First-principles data

Crystal; System; Functional; Remark; Bader charge of the reacting W atom at the transition state [e]; Bader charge of the reacting Mo atom at the transition state [e]; Bader charge of the reacting C atom at the transition state [e]
bare W(110); "reaction Mo(MeCp)(CO)2(NO) → Mo(MeCp)(CO)(NO)* + CO* (Mo(MeCp)(CO)2(NO) = dicarbonyl(methylcyclopentadienyl)(nitrosyl)molybdenum) at a full inhibitor layer of butanethiol (bound by BuSH → C4H9* + S* + ½ H2; 2.7 per nm²), 1.48 nm² cell"; r2SCAN+rVV10; the inhibitors move aside, over an unknown barrier; 0.33; 1.25; 0.20